TiN(111) bearing a full monolayer of O on the next N sites, one third of them capped with H, vs. amorphous TiO2 at 4.1 OH/nm², initial uptake of TiCl4 with no inhibitor, partial pressure of the precursor: 10 Pa by transition-state theory on optB88-vdW//r²SCAN+rVV10 (no better than guessing on published processes) (remark: r2SCAN+rVV10 missed its lab check on sticking probabilities; first steps on ideal surfaces, not a film's selectivity; one patch of a glass that a learned potential made; this approach missed its lab check on selectivity; uptake on TiO2 may be too high) -> log10(rate on oxidised TiN / rate on TiO2) at 150 °C 0.0, log10(rate on oxidised TiN / rate on TiO2) at 250 °C -0.2, log10(rate on oxidised TiN / rate on TiO2) at 350 °C -0.6